Computed values

When gallium on the aluminum site in B2 AlNi (substitution level 1/16) is calculated with PBEsol, the density of states N(E) averaged over approximately E_F ± 0.4 eV is 0.450 states/eV per atom. When a neutral molybdenum vacancy defect in MoTaS4 in No. 187 (calculated in a cell of 24 atoms) is calculated with LDA, the density of states N(E) averaged over approximately E_F ± 0.4 eV is 0.689 states/eV per atom.